Computed values

r²SCAN+U with the gap of HSE06, with independent particles predicts that Ti$_{2}$Ni$_{3}$Li$_{5}$O$_{10}$ (P-1, No. 2) has a film's extinction coefficient k at 248 nm of 0.46 and a film's refractive index n at 248 nm of 2.44.
HSE06, on the structure from r²SCAN+U+rVV10 gives FeMnCl$_{4}$ (R-3m, No. 166) an electronic permittivity in HSE06 of 3.25.
r²SCAN predicts that Ga$_{3}$Fe$_{2}$Mn$_{4}$ (C2/m, No. 12) has a formation energy of -0.13 eV/atom.
r²SCAN predicts that Cd$_{2}$MgO$_{3}$ (Cmc2$_{1}$, No. 36) has a lattice thermal conductivity along c at 300 K by the Boltzmann equation in r2SCAN of 11.09 W/(m K).